First-principles data

Calculations on Tl3Tb2DySe6 [No. 12] with HSE06 hybrid DFT (remark: 4f levels left out) yield a calculated band gap of 1.71 eV.
With r2SCAN meta-GGA, we obtain for Na5AmTaP4 [No. 9] a site moments (Am) of 6.38 μB and a site moments (Ta) of 0.08 μB.
With r2SCAN meta-GGA, we obtain for NdRu4B4 [No. 142] a field gradient Vzz (Ru) of -5.67 ×10²¹ V/m², a field gradient's asymmetry (Ru) of 0.82, a quadrupole coupling size (Ru) of 63.0 MHz, a highest NQR line (Ru) of 17.2 MHz, a field gradient Vzz (B) of 0.39 ×10²¹ V/m² and a field gradient's asymmetry (B) of 0.74.
With r2SCAN meta-GGA, we obtain for Rh3Te4 [No. 12] a resistivity times mean free path along worst axis of 28.7 ×10⁻¹⁶ Ω m².
Calculations on Sr2ZnGa [No. 225] with r2SCAN meta-GGA yield a unscreened plasma energy of free electrons of 4.71 eV, a lowest plasmon of 7.70 eV, a plasmonic quality −ε1/ε2 at 633 nm of 0.40, a sunlight absorbed by an opaque piece of 35 %, a daylight through a 10 nm film of 31 % and a mean interband ε2 from 800 to 2500 nm of 23.
With r²SCAN+rVV10, we obtain for K2Ga2Se3 [No. 12] a band centre from the valence band top (filled shells, Se 4p) of -2.25 eV.
With r2SCAN meta-GGA, we obtain for Nb4FeSi3 [No. 140] an elastic constant (C11) of 347 GPa, an elastic constant (C12) of 137 GPa, an elastic constant (C13) of 102 GPa, an elastic constant (C33) of 389 GPa, an elastic constant (C44) of 71.5 GPa and an elastic constant (C66) of 146 GPa.
With r2SCAN meta-GGA, we obtain for Y2RuZn [No. 123] a states at the Fermi level of 0.65 per eV per atom.
Calculations on SrMgZnF6 [No. 163] with r2SCAN meta-GGA yield an electron density of states mass of 0.55 m_e, an effective density of conduction states at 300 K of 1e+19 per cm³, a distance to the next conduction band of 1.20 eV, a hole mass of 18 m_e, a hole density of states mass of 22 m_e and an effective density of valence states at 300 K of 2.5e+21 per cm³.
Calculations on Ca5YMg4 [No. 47] with r2SCAN meta-GGA yield a log moment slope with log volume of 0.10 and a hydrostatic bulk modulus of 26.6 GPa.
With r2SCAN meta-GGA, we obtain for CaCo2Ga3 [No. 63] a states at the Fermi level of 0.52 per eV per atom.
With r2SCAN meta-GGA, we obtain for BaC2 [No. 15] a distance to the next valence band of 0.04 eV.
With r²SCAN+rVV10, we obtain for La3CoSb [No. 221] an interband ε2 (3 eV) of 16 and an interband ε2 (5 eV) of 8.6.
Calculations on Ba7In2P2 [No. 65] with r2SCAN meta-GGA yield a resistivity times mean free path along worst axis of 77.1 ×10⁻¹⁶ Ω m² and a spin polarisation of current of 21 %.
With r2SCAN meta-GGA, we obtain for Y2Mg3In4 [No. 64] an absorption of a small sphere in water (400 to 700 nm) of 14 μm²/μm³ and an absorption of a small sphere in water (700 to 1350 nm) of 4.3 μm²/μm³.
Calculations on MgSe2O7 [No. 2] with r2SCAN meta-GGA yield an energy above hull of 17 meV/atom, a cohesive energy of 3.80 eV/atom and a density of 3.25 g/cm³.
Calculations on C18H15BrNO3P [No. 2] with r²SCAN+rVV10 yield an electron density of states mass of 6.9 m_e, an effective density of conduction states at 300 K of 4.6e+20 per cm³, a distance to the next conduction band of 0.01 eV, a hole mass of 34 m_e, a hole density of states mass of 9.4 m_e and an effective density of valence states at 300 K of 7.2e+20 per cm³.
Calculations on ZrTi2Pd4Sb4 [No. 121] with r2SCAN meta-GGA yield a nearest neighbours (Pd–Sb) of 2.63 Å, a nearest neighbours (Ti–Pd) of 2.64 Å and a nearest neighbours (Zr–Pd) of 2.68 Å.
With r²SCAN+rVV10, we obtain for Rb3GaCl6 [No. 36] a nearest neighbours (Ga–Cl) of 2.16 Å and a nearest neighbours (Rb–Cl) of 3.17 Å.
With r2SCAN meta-GGA, we obtain for La5MgS8 [No. 82] a unscreened plasma energy of free electrons of 1.38 eV, a least unscreened plasma energy over polarisations of 1.11 eV, a lowest plasmon of 15.59 eV, a sunlight absorbed by an opaque piece of 78 %, a daylight through a 10 nm film of 82 % and a width of hyperbolic range of 0.00 eV.
With r2SCAN meta-GGA, we obtain for TiNbSnC [No. 186] a mean interband ε2 from 800 to 2500 nm of 33.
With r2SCAN meta-GGA, we obtain for YGeF7 [No. 14] an elastic constant (C46) of -20.8 GPa.
Calculations on Hf2Pd9Sb [P4/mmm] with r2SCAN meta-GGA yield a resistivity times mean free path along worst axis of 67.1 ×10⁻¹⁶ Ω m².
With r2SCAN meta-GGA, we obtain for Ba3In2O5Cl2 [No. 139] a quadrupole coupling size (Cl) of 3.87 MHz and a highest NQR line (Cl) of 1.93 MHz.